DFT results

1. clean p(2×2)-reconstructed Si0.5Ge0.5(100) surface with asymmetric dimers, surface Si atom (bonded to 3 Ge, and to N of the adsorbate; 0.3 Å below the adsorbate-free surface's top heavy atom) beside intact adsorbed SiMe3(NHSiMe3), 0.82 nm⁻² coverage: r2SCAN on r2SCAN+rVV10 geometries (remark: one random arrangement of the alloy) initial-state Bader charge of Si (no core hole) 0.60 e, net Bader charge of the core-ionized silicon atom, core-hole charge included -0.02 e
2. wurtzite GaN (#186), Si–Mg defect pair (SiGa–MgGa), charge 0, atom: Si with 4 N at 1.74 to 1.79 Å, part of the defect: DFT (r2SCAN) ground-state partial charge on silicon from Bader analysis 3.04 e
3. HfSiO4 (I41/amd), P on Si's site next to Si on Hf's site, charge +1, atom: Si with 5 O at 1.75 to 1.88 Å and 1 Si at 2.56 Å, part of the defect: DFT (r2SCAN) ground-state partial charge on silicon from Bader analysis 3.19 e, Δq_Bader(Si) relative to the pristine bulk 0.00 e
4. Si(100)-(2×1), with one F on each dimer atom, surface Si atom (bonded to 3 Si, and to C of the adsorbate; 1.4 Å below the adsorbate-free surface's top heavy atom) beside reacted AlEt3 (split into C4H10AlF (with F from the slab, on F) and C2H5 (on Si)), coverage 0.85 per nm²: r2SCAN on r2SCAN+rVV10 geometries (remark: other products may be lower) initial-state Bader charge of Si (no core hole) 0.86 e, net Bader charge of the core-ionized silicon atom, core-hole charge included -0.72 e
5. quartz (SiO2) (#154), Cu–B defect pair (Cu_{i}–B_{Si}), in the q = 0 charge state: DFT (r2SCAN) Si Bader charge (one atom, 4.1 Å from the defect center) 3.25 e, O Bader charge (one atom, 5.1 Å from the defect center) -1.63 e